Computed values

wurtzite AlN (P63mc), Na on Al's site, charge 0, spin 1, about Cs symmetry, nucleus: Al with 4 N at 1.87 to 1.89 Å, 1.89 Å from the atom with the most spin, mean of 2 alike by DFT-HSE06 -> ²⁷Al quadrupolar coupling constant 4.33 MHz, η_EFG 0.67, N↑ − N↓ in the atom's Voronoi cell -0.003 electrons, local s-channel spin population (PAW-sphere projection) -0.003 electrons, l = 1 component of the spin population in the atom's PAW sphere -0.006 electrons, d-projected spin magnetization within the atom's PAW sphere 0.004 electrons